[r2SCAN meta-GGA] WTiO4 in #65, [100] axis strained uniaxially by +4.5%: D(E) averaged from about 0.2 eV below to about 0.2 eV above EF = 0.652 states/eV per atom
[rSCAN] rutile-type iridium oxide: D(E) averaged from about 0.2 eV below to about 0.2 eV above EF = 0.492 states/eV per atom
[LAK] Hf (hafnium) in #191: D(E) averaged from about 0.2 eV below to about 0.2 eV above EF = 0.642 states/eV per atom, Fermi velocity averaged over the Fermi surface = 2.971 10⁵ m/s
[DFT-LDA] Hf2MoSnS8, 2D form: D(E) averaged from about 0.2 eV below to about 0.2 eV above EF = 0.485 states/eV per atom, maximum spin magnetic moment on a single atom = 0.017 μB